DFT results

triclinic C<sub>10</sub>H<sub>18</sub>Cl<sub>2</sub>CoN<sub>6</sub> (P-1) was studied in r²SCAN+rVV10 shifted to the HSE06 gap, where its refractive index at 589 nm (at 33° from b) equals 1.64, its refractive index at 589 nm (nearly perpendicular to the ab plane) equals 1.67 and its refractive index at 589 nm (at 16° from a) equals 1.75.
Rb3LuP2 (Ibam) was studied in r²SCAN+rVV10 shifted to the HSE06 gap, where its refractive index at 589 nm (along a) equals 2.60, its refractive index at 589 nm (along b) equals 2.58 and its refractive index at 589 nm (along c) equals 2.69.